DFT results

Li1 O2 V1 in R-3m, #166 (-3% uniaxial strain along [0001]) was studied in DFT (r2SCAN), where its mean density of states in a window of roughly ±0.2 eV centred on EF equals 0.508 states/eV per atom, its average Fermi velocity equals 2.874 10⁵ m/s, its E(ε) − E(0) equals 6.796 meV per atom and its uniaxial stress (+ tensile, − compressive) equals -8.219 GPa.
AuCu I (+0.5% biaxial strain in the (001) plane) was studied in DFT (LDA), where its mean density of states in a window of roughly ±0.2 eV centred on EF equals 0.280 states/eV per atom and its ⟨σ∥⟩ (tension positive) equals 0.784 GPa.
Within DFT-PBEsol, Ba2TaIrO6 in P4/mmm is found to have a mean density of states in a window of roughly ±0.2 eV centred on EF of 0.269 states/eV per atom.
Within DFT (r2SCAN), Cu3 Ni3 Sn2 in Pmm2, #25 is found to have a mean density of states in a window of roughly ±0.2 eV centred on EF of 0.519 states/eV per atom.
Within RPBE, Ca2CdNiO6 in P4/mmm is found to have a mean density of states in a window of roughly ±0.2 eV centred on EF of 0.666 states/eV per atom, a spin polarization around the Fermi energy of -63.22 % and a largest local magnetic moment (spin contribution) of 0.557 μ_B.
palladium monosilicide in F-43m, #216 (at 12 GPa) was studied in RPBE, where its mean density of states in a window of roughly ±0.2 eV centred on EF equals 0.416 states/eV per atom and its average Fermi velocity equals 10.14 10⁵ m/s.
delafossite PdCoO₂ in R-3m, #166 (at 6 GPa) was studied in DFT-PBE, where its mean density of states in a window of roughly ±0.2 eV centred on EF equals 0.181 states/eV per atom and its average Fermi velocity equals 4.689 10⁵ m/s.
Co1 Ge1 Ti1 in P-62m, #189 was studied in DFT-PBEsol, where its mean density of states in a window of roughly ±0.2 eV centred on EF equals 0.871 states/eV per atom and its largest local magnetic moment (spin contribution) equals 0.001 μ_B.
Within DFT (LDA), Ag in Im-3m is found to have a mean density of states in a window of roughly ±0.2 eV centred on EF of 0.279 states/eV per atom and an average Fermi velocity of 13.76 10⁵ m/s.
Within DFT (LDA), ReMoS2Te2 in P3m1 (+1% biaxial strain in the (0001) plane) is found to have a mean density of states in a window of roughly ±0.2 eV centred on EF of 0.434 states/eV per atom.
As1 Cl2 Cu3 P2 in Fmm2, #42 (at 3 GPa) was studied in DFT-PBE, where its mean density of states in a window of roughly ±0.2 eV centred on EF equals 0.363 states/eV per atom.
As1 Ce1 O1 in P4/nmm, #129 was studied in DFT (r2SCAN) (remark: doubtful: the cells may be in different spin or electronic states, so their differences needn't come from the stated change), where its mean density of states in a window of roughly ±0.2 eV centred on EF equals 0.422 states/eV per atom, its spin polarization around the Fermi energy equals 57.62 % and its largest local magnetic moment (spin contribution) equals 0.876 μ_B.
Within DFT (r2SCAN), C4 Mo1 Nb1 Ti2 in P2/m, #10 (on the lattice of Ti2HfMoC4) is found to have a mean density of states in a window of roughly ±0.2 eV centred on EF of 0.375 states/eV per atom.
Within DFT-PBEsol, FeZnSn8 in C222 is found to have a mean density of states in a window of roughly ±0.2 eV centred on EF of 0.532 states/eV per atom, a spin polarization around the Fermi energy of -14.05 % and a largest local magnetic moment (spin contribution) of 0.889 μ_B.
Ag4CuAl5 in P-6m2 (+3.38% shear strain between [11-20] and [0001]) was studied in DFT-PBEsol, where its mean density of states in a window of roughly ±0.2 eV centred on EF equals 0.264 states/eV per atom, its E(ε) − E(0) equals 2.329 meV per atom and its τ equals 1.344 GPa.
Within DFT-PBE, corundum-type Ti2O3 in R-3c (remark: doubtful) is found to have a mean density of states in a window of roughly ±0.2 eV centred on EF of 0.417 states/eV per atom.
Within revTPSS, Co1 Ni1 Pt1 Si6 in I4mm, #107 (at 6 GPa) is found to have a mean density of states in a window of roughly ±0.2 eV centred on EF of 0.129 states/eV per atom.
Within DFT-PBE, α-diplatinum silicide (+3.6% uniaxial strain along [100], other dimensions held) is found to have a mean density of states in a window of roughly ±0.2 eV centred on EF of 0.289 states/eV per atom and an average Fermi velocity of 9.227 10⁵ m/s.
Within DFT (LDA), KBi2 in Fd-3m (remark: doubtful: the k-mesh, or the interpolation on it, may be too coarse) is found to have a mean density of states in a window of roughly ±0.2 eV centred on EF of 0.616 states/eV per atom.
Within DFT-PBEsol, B2 Hf1 Ti1 in Pmc2₁, #26 (-2% uniaxial strain along [100]) is found to have a mean density of states in a window of roughly ±0.2 eV centred on EF of 0.511 states/eV per atom, an E(ε) − E(0) of 7.321 meV per atom and a uniaxial stress (+ tensile, − compressive) of -10.18 GPa.
Within DFT-PBEsol, half-Heusler IrMnSb (+1.5% biaxial strain in the (111) plane) is found to have a mean density of states in a window of roughly ±0.2 eV centred on EF of 0.465 states/eV per atom, an average Fermi velocity of 4.120 10⁵ m/s, a spin polarization around the Fermi energy of 56.00 %, a largest local magnetic moment (spin contribution) of 3.240 μ_B, an E(ε) − E(0) of 5.619 meV per atom and a ⟨σ∥⟩ (tension positive) of 3.193 GPa.
Co1 Ni1 Pt4 Ru2 in R-3m, #166 (on the lattice of Ru2CoNiAl4) was studied in DFT-PBEsol, where its mean density of states in a window of roughly ±0.2 eV centred on EF equals 1.384 states/eV per atom, its spin polarization around the Fermi energy equals -3.91 % and its largest local magnetic moment (spin contribution) equals 1.262 μ_B.
Cd1 Li2 Pd1 in Fm-3m, #225 (on the lattice of Li2PdAg) was studied in PBEsol+SOC, where its mean density of states in a window of roughly ±0.2 eV centred on EF equals 0.300 states/eV per atom.
Within DFT (r2SCAN), Ba1 Hg1 Pb1 in C2/m, #12 (+1.5% biaxial strain in the (001) plane) is found to have a mean density of states in a window of roughly ±0.2 eV centred on EF of 0.204 states/eV per atom, an E(ε) − E(0) of 2.799 meV per atom and a ⟨σ∥⟩ (tension positive) of 0.988 GPa.